Compound  Space group  Functional  Result  measured
SrIn2As2  P63/mmc  r2SCAN+rVV10  density 5.52 g/cm³; energy above competing phases -61 meV/atom; cohesive energy 3.47 eV/atom  -
2H-barium cobaltite  -  r2SCAN  density 6.22 g/cm³; energy above competing phases -61 meV/atom; cohesive energy 5.11 eV/atom; states at Fermi level 0.49 per eV per atom  density 6.1 g/cm³ (BaNiO3 type)
Mn2CrRuO6  R3  r2SCAN+U  density 5.58 g/cm³; energy above competing phases 40 meV/atom  -
LaHg3  P63/mmc  r2SCAN  density 11.85 g/cm³; energy above competing phases -23 meV/atom; cohesive energy 1.84 eV/atom; states at Fermi level 0.65 per eV per atom  density 12.3 g/cm³ (Ni3Sn type, hexagonal, X-ray density, calculated from measured cell)
BiCuOTe  P4/nmm  r2SCAN+D4  density 8.97 g/cm³; energy above competing phases 24 meV/atom  -
KSrAs  P4/nmm  r2SCAN+rVV10  density 2.98 g/cm³; energy above competing phases 60 meV/atom; cohesive energy 2.93 eV/atom  -
V5ReN4  P-6m2  r2SCAN  density 8.52 g/cm³; energy above competing phases 113 meV/atom; cohesive energy 6.06 eV/atom; states at Fermi level 0.32 per eV per atom  -
CuFeSe2 (copper iron selenide)  Fmm2  r2SCAN  density 5.45 g/cm³; cohesive energy 3.74 eV/atom  CuFeSe2 (eskebornite, Pm-3m): density 5.44 g/cm³ (calculated from X-ray cell)
HfO2 (hafnia)  P42/m  r2SCAN  density 5.94 g/cm³; energy above competing phases 200 meV/atom; cohesive energy 7.62 eV/atom  HfO2 (monoclinic, P21/c): cohesive energy 7.81 eV per atom (atomization enthalpy at 298 K, thermochemical cycle); HfO2 (tetragonal, P42/nmc): density 10010 kg/m³
Ca2SiTeO6  Cmc21  r2SCAN  density 3.98 g/cm³; energy above competing phases 92 meV/atom; cohesive energy 5.42 eV/atom  -
Sc2ZrAs2Se2  C2/m  r2SCAN+rVV10  density 5.06 g/cm³; energy above competing phases 74 meV/atom; cohesive energy 5.28 eV/atom; states at Fermi level 0.08 per eV per atom  -
KCuMnF6  P-421m  PBE  density 3.28 g/cm³; energy above competing phases 25 meV/atom; cohesive energy 3.95 eV/atom; states at Fermi level 0.18 per eV per atom  -
CsCrCl3 (cesium chromium trichloride)  I4/mcm  r2SCAN  density 3.74 g/cm³; cohesive energy 3.42 eV/atom; states at Fermi level 0.121 per eV per atom  -
Re7CoN2  Pmm2  r2SCAN  density 18.67 g/cm³; energy above competing phases 79 meV/atom; cohesive energy 6.71 eV/atom; states at Fermi level 0.52 per eV per atom  -
Y3Mg3Al2Si  P-6  r2SCAN  density 3.40 g/cm³; energy above competing phases 28 meV/atom; cohesive energy 3.70 eV/atom; states at Fermi level 0.56 per eV per atom  -
Zr6Os7Si5  Imm2  PBE  density 11.40 g/cm³; energy above competing phases 29 meV/atom; cohesive energy 7.35 eV/atom; states at Fermi level 0.64 per eV per atom  -